Computed values

Formula & Symmetry & System & Method & Remark & Result & experimental value \\
\hline
rhombohedral Al2PAs & R3m, no. 160 & - & PBE & - & lattice constant a 3.975 angstrom; lattice parameter c 19.43 angstrom; ρ_calc 2.995 g/cm3; mean NN distance 2.410 angstrom; average distance from Al to its 4 nearest neighbors 2.433 angstrom & - \\
rhombohedral MgCdZn3S5 (magnesium cadmium zinc sulfide) & R3m, no. 160 & (11-20) surface, 5.8 Å film & LDA & - & mean NN distance 2.279 angstrom; distance between the top and bottom atomic planes of the slab 4.459 angstrom; closest atom–atom distance 2.217 angstrom & - \\
PtZnAl4 & I422 & - & LDA & - & lattice constant a 6.126 angstrom; lattice parameter c 4.967 angstrom; ρ_calc 6.564 g/cm3; mean NN distance 2.584 angstrom; closest atom–atom distance 2.483 angstrom & - \\
hexagonal LiIO3 & - & neutral vacant lithium site (Va_Li), 30-atom cell & PBE+D3(BJ) & - & calculated widest DOS gap near the Fermi level EF 3.211 eV; calculated HOMO-LUMO energy gap ΔEHL 0.000 eV & undoped LiIO3 (P63): band gap 4.37 eV (298 K) \\
trigonal In2SeS & P-3m1, no. 164 & 2D slab, 3 layers & PBE+D3 & doubtful & valence band maximum below the vacuum level 5.84 eV & - \\
Bi4Sb4Te5Se7 & P2/m & - & RPBE+D3 & doubtful: it includes the strain energy of another functional's geometry & BiSbTe3–BiSbSe3 mixing energy (C2/m endmembers as reference) -4.954 meV atom⁻¹ & - \\
trigonal Si3Ge2Sn & P3m1, no. 156 & (11-20) surface, 4.1 Å film, hydrogen-capped & PBE & - & surface formation energy with respect to the bulk and H2 molecules 0.173 J m-2 & - \\
tetragonal SrFe2As2 (strontium iron arsenide) & I4/mmm, no. 139 & (101) surface, 11.1 Å film & PET-OMat-S (machine-learned potential) & - & surface energy σ 0.91 J m-2 & - \\
trigonal Sc2Ge2S5 & P-3m1, no. 164 & scandium-site titanium (Ti_Sc), 1 in 8 & optB88-vdW & doubtful & total magnetic moment per cell 1 μB; max. atomic spin moment ms 0.761 μB & - \\
tetragonal SnSiC2 & P-4m2, no. 115 & neutral tin antisite on the silicon site (Sn_Si), 32-atom cell & PBE & - & average outward displacement of the defect's nearest neighbors 0.228 angstrom; largest host-atom relaxation distance 0.228 angstrom & - \\
hexagonal NaPt3B (sodium platinum boride) & P6/mmm, no. 191 & platinum-site gallium (Ga_Pt), 1 in 18 & r2SCAN+D3(BJ)-ATM & doubtful: it includes the strain energy of another functional's geometry & substitutional energy 0.26 eV & - \\
monoclinic Sc2GaAlO6 (scandium gallium aluminum oxide) & Cm, no. 8 & scandium-site magnesium (Mg_Sc) (4-fold site), 25% Mg & PBEsol & - & total magnetic moment per cell 1 μB; max. atomic spin moment ms 0.367 μB & - \\
monoclinic InGa3As4 (indium gallium arsenide) & Cm, no. 8 & (010) surface, 8.2 Å film & PBEsol & - & EA 3.83 eV & - \\
CoNiSi4 & P4/mmm & neutral H interstitial, 24-atom cell, from the pure elements & SevenNet-0 (machine-learned potential) & - & formation energy 0.73 eV & - \\
monoclinic Mg4SeTe3 & Cm, no. 8 & (010) surface, 4.5 Å film & PBE & - & valence band maximum below the vacuum level 5.99 eV & - \\
tetragonal LaSi2TaO8 & I-4m2, no. 119 & (100) surface, 3.4 Å film & HSE06@PBE & - & calculated Eg^dir 3.814 eV & - \\
InAlN2 & Pmc21 & - & CHGNet 0.3.0 (machine-learned potential) & - & V/N 13.1 Å³ per atom & - \\
trigonal MnZn5O6 (manganese zinc oxide) & P3m1, no. 156 & zinc-site gallium (Ga_Zn) (site 4 of 5), 20% Ga & r2SCAN & - & N(E) within ~0.4 eV of EF 0.077 states/eV per atom; near-EF spin polarization 1.60 %; total magnetic moment per cell 5.025 μB; max. atomic spin moment ms 4.472 μB & - \\
chalcopyrite ZnSiAs2 & I-42d & (110) surface, 5.9 Å film & PBE & - & valence band maximum below the vacuum level 5.17 eV & - \\
hexagonal MoNbSe4 (molybdenum niobium selenide) & P-6m2, no. 187 & molybdenum-site chromium (Cr_Mo), 1 in 4 & rev-vdW-DF2 & doubtful & lattice constant a 3.366 angstrom; lattice parameter c 12.85 angstrom; average bond length at the dopant site (6 nearest neighbors) 2.478 angstrom; change in average atomic volume -0.961 % & - \\
ZrMoTeO8 & P3m1 & - & HSE06@PBE & - & calculated energy gap 5.09 eV & - \\
hexagonal CrFeB4 (chromium iron boride) & P-6m2, no. 187 & iron-site nickel (Ni_Fe), 1 in 4 & SevenNet-0 (machine-learned potential) & - & substitutional energy 0.67 eV & - \\
orthorhombic MnSeO3 & Pnma, no. 62 & (100) surface, 9.0 Å film & r2SCAN & not the ground state & net spin moment 1.00 Bohr magnetons per atom & - \\
orthorhombic GaInAsSb & Pmm2, no. 25 & - & PBE & - & highest zone-center phonon frequency of the computed cell 213.9 cm-1; In2AsSb–Ga2AsSb mixing energy (P-4m2 endmembers as reference) 16.84 meV atom⁻¹ & - \\
rhombohedral In2AlGaO6 (indium aluminum gallium oxide) & R3, no. 146 & - & HSE06@PBE & - & calculated energy gap 3.76 eV & - \\
Ta2WRu & P4/mmm & (110) surface, 4.5 Å film & r2SCAN+SOC & - & N(E) within ~0.2 eV of EF 0.944 states/eV per atom & - \\
cubic intermetallic FeAg3 & Pm-3m, no. 221 & - & MACE-MPA-0 (machine-learned potential) & not the ground state & V/N 16.8 Å³ per atom & - \\
hexagonal MnSb (manganese antimonide) & P6_3/mmc, no. 194 & - & r2SCAN & - & calculated energy gap 0.00 eV & - \\
rhombohedral ScAlO3 (scandium aluminum oxide) & R3c, no. 161 & - & PBEsol & - & calculated energy gap 4.76 eV & - \\
orthorhombic TiNbO4 (titanium niobium oxide) & Cmmm, no. 65 & (100) surface, 13.2 Å film & r2SCAN & - & workfunction 4.78 eV & - \\
ZrN (zirconium nitride) & - & thin film exposing the (10-10) face, about 8 Å thick, with Ta for the outermost Zr & PBE & - & mean NN distance 2.205 angstrom; out-of-plane distance between the outermost atoms 6.659 angstrom; nearest-neighbour distance from a substitution site to the rest of the slab 2.136 angstrom & - \\
rhombohedral Al2In3P2As3 & R3m, no. 160 & - & PBEsol & - & single-crystal elastic constant C13 36.69 GPa; single-crystal elastic constant C33 125.7 GPa; single-crystal elastic constant C44 28.71 GPa; ν_VRH 0.286; hardness (Vickers, empirical estimate) 5.000 GPa; vL (polycrystal) 4.913 km/s & - \\